Simulation summary

* Cs2NaGaI4 (P2/m): r2SCAN+SOC volume per atom 46 A^3/atom
* Hf<sub>3</sub>TeSe<sub>5</sub> (P31m): HSE06+D3(BJ) calculated minimum direct band gap 1.603 eV, hole eff. mass (directional harmonic avg.) 0.347 m_e
* InSnPSe (P3m1): optB86b-vdW volume per atom 28 A^3/atom
* VHfS<sub>2</sub>Te<sub>2</sub> (P-6m2): r2SCAN+rVV10 heat of formation -1.0 eV/atom
* In<sub>2</sub>Ca<sub>2</sub>SrAs<sub>4</sub> (C2/m): PET-OMat-S (machine-learned potential) isotropic aggregate V<sub>S</sub> 2.195 km s⁻¹, θ<sub>D</sub> from the mean sound velocity 233.9 K
* Rb2KInBr4 (P2/m, #10), +1% uniaxial strain along [001]: GGA-PBEsol (remark: without LO-TO splitting) ω<sub>max</sub>(Γ) 118 cm⁻¹
* NiRhMo<sub>2</sub> (P4/mmm): PET-OMat-S (machine-learned potential) heat of formation -0.1 eV/atom
* In3Ga2AsSb4 (Imm2): HSE calculated minimum direct band gap 0.218 eV
* GaHBr (C2/m): r²SCAN (remark: without LO-TO splitting) ω<sub>max</sub>(Γ) 4392 cm⁻¹
* SrBiAsO6 (P312): HSE (remark: doubtful: it includes the strain energy of another functional's geometry) heat of formation -1.5 eV/atom
* GeSi<sub>6</sub>C (R3m), 15 GPa: HSE12s+SOC mean density of states in a window of roughly ±0.2 eV centred on E<sub>F</sub> 0.017 states/eV per atom
* In2Au2Ag (P-3m1): r²SCAN out-of-plane (c-axis) ρλ product 17.62 10⁻¹⁶ Ω m²